Calculated properties

With r²SCAN, we obtain for trigonal Ga<sub>2</sub>InPd<sub>2</sub>La (#164) a width of the energy range where the principal components of Re ε differ in sign of 0.00 eV and an avg. Im ε<sub>inter</sub> for λ from 800 to 2500 nm of 28.